[rVV10] NbMoS4 (space group #160), 1/1 SL: density of states within about 0.4 eV of the Fermi energy = 0.393 states/eV per atom
[LDA] gamma'-MoC (space group P63/mmc): density of states within about 0.4 eV of the Fermi energy = 0.398 states/eV per atom
[r2SCAN+rVV10] Sc4As2BiSb (space group #166), 1/1 SL: density of states within about 0.4 eV of the Fermi energy = 0.201 states/eV per atom
[r2SCAN] CoIr2Si2 (space group P-3m1): density of states within about 0.4 eV of the Fermi energy = 0.251 states/eV per atom
[LDA] AlCo2 (space group Fd-3m): density of states within about 0.4 eV of the Fermi energy = 1.323 states/eV per atom, spin polarization near the Fermi level = -29.35 %, maximum local spin moment = 0.954 Bohr magnetons
[PBEsol] BaAg2SbAs (space group #107), 1/1 SL: density of states within about 0.4 eV of the Fermi energy = 0.383 states/eV per atom
[r2SCAN] ordered W0.5Mo0.5Rh (space group #123): density of states within about 0.4 eV of the Fermi energy = 0.552 states/eV per atom
[TM] V6RhGa (space group #200): density of states within about 0.4 eV of the Fermi energy = 1.091 states/eV per atom
[LDA] Cu3Ru3Ir2 (space group #187), 1/1 SL: density of states within about 0.4 eV of the Fermi energy = 1.217 states/eV per atom
[PBEsol] AgPtB (space group P-6m2), 2 + 2 superlattice: density of states within about 0.4 eV of the Fermi energy = 0.305 states/eV per atom, highest Gamma-point phonon wavenumber of the calculated cell = 505.4 cm-1
[PBEsol] Ba2CrWNi2As4 (space group #21), 2/2 SL: density of states within about 0.4 eV of the Fermi energy = 0.612 states/eV per atom, spin polarization near the Fermi level = 4.73 %, maximum local spin moment = 2.314 Bohr magnetons
[HSE06] delta-WN (space group P-6m2): density of states within about 0.4 eV of the Fermi energy = 0.428 states/eV per atom
[LDA] CoNi (space group #123), 3/3 SL: density of states within about 0.4 eV of the Fermi energy = 1.332 states/eV per atom, spin polarization near the Fermi level = -44.38 %, maximum local spin moment = 1.556 Bohr magnetons; vs measured: CoNi (Fm-3m): ordered moment = 1.8 μB (for Co, neutron diffraction)
[LDA] AgAuIn4 (space group #187), 1/1 SL: density of states within about 0.4 eV of the Fermi energy = 0.357 states/eV per atom
[vdW-DF2] V5Cu (space group #123): density of states within about 0.4 eV of the Fermi energy = 1.303 states/eV per atom
[PBEsol] ordered Zr0.5Ti0.5TaCo (space group #65), 1/1 SL: density of states within about 0.4 eV of the Fermi energy = 1.094 states/eV per atom
[r2SCAN+D3(BJ)] TiSnSe2S2 (space group #8), 1/1 SL: density of states within about 0.4 eV of the Fermi energy = 0.223 states/eV per atom
[r2SCAN] KNaNbCl2Br4 (space group #12), 2/2 SL: density of states within about 0.4 eV of the Fermi energy = 0.786 states/eV per atom
[PBEsol] LaAgPb (space group #186): density of states within about 0.4 eV of the Fermi energy = 0.266 states/eV per atom
[BEEF-vdW] TiNbAl2 (space group P4/mmm), 3 + 3 superlattice (remark: doubtful: the k-mesh, or the interpolation on it, may be too coarse): density of states within about 0.4 eV of the Fermi energy = 0.669 states/eV per atom
[HSE06] MnRhZn2 (space group P4/mmm): density of states within about 0.4 eV of the Fermi energy = 0.338 states/eV per atom, spin polarization near the Fermi level = -30.74 %, maximum local spin moment = 4.237 Bohr magnetons
[LDA] YLuGe2 (space group Pmma), 1 + 1 superlattice: density of states within about 0.4 eV of the Fermi energy = 0.500 states/eV per atom
[r2SCAN] Hf6FeSe2 (space group P-62m): density of states within about 0.4 eV of the Fermi energy = 0.609 states/eV per atom
[r2SCAN] Zr3In (space group Pm-3n): density of states within about 0.4 eV of the Fermi energy = 1.077 states/eV per atom
[rVV10] MnCoSi (space group #62): density of states within about 0.4 eV of the Fermi energy = 0.786 states/eV per atom, spin polarization near the Fermi level = -12.65 %, maximum local spin moment = 2.609 Bohr magnetons; vs measured: ordered moment = 3 μB (TiNiSi type, for Mn, approximate)
[OFR2] ordered Ta0.5Nb0.5VCr (space group #44), 1/1 SL: density of states within about 0.4 eV of the Fermi energy = 0.582 states/eV per atom
[AM05] ScRh2NiC (space group #123): density of states within about 0.4 eV of the Fermi energy = 0.631 states/eV per atom
[SOGGA] ZnWN2 (space group #186): density of states within about 0.4 eV of the Fermi energy = 0.054 states/eV per atom
[LDA] La2Lu2SiGeO (space group I4mm), 1 + 1 superlattice: density of states within about 0.4 eV of the Fermi energy = 0.751 states/eV per atom
[PBEsol] LaYPt4Ga4 (space group P4mm), 1 + 1 superlattice: density of states within about 0.4 eV of the Fermi energy = 0.561 states/eV per atom
[PBEsol] NaPoSe2 (space group #141): density of states within about 0.4 eV of the Fermi energy = 0.220 states/eV per atom
[r2SCAN] inverse Heusler Mn2CoSi (remark: doubtful): density of states within about 0.4 eV of the Fermi energy = 0.466 states/eV per atom, spin polarization near the Fermi level = 96.66 %, maximum local spin moment = 3.023 Bohr magnetons